r2SCAN+rVV10//rev-vdW-DF2 run on reaction Al(N(CH3)2)(Cp)* → Al(N(CH3)2)* + (Cp)* on Al-terminated NiAl(100) (remark: the same calculation in rev-vdW-DF2 missed its lab check; an adsorbate's ring lies on the surface, and has nearly left its metal; the saddle is mainly another motion than the bond's breaking) finished: Ea from the adsorbed reactant = 1.14 eV